DFT results

- MoPtGe in P21/m: DFT (PBEsol) lowest ω_opt(Γ) (< 0 if imaginary) 66.33 cm^-1
- CaMgSe2 in P4/mmm, -1.5% biaxial strain in the (100) plane, other dimensions held: PBEsol+D3 theoretical minimum direct energy gap 1.527 eV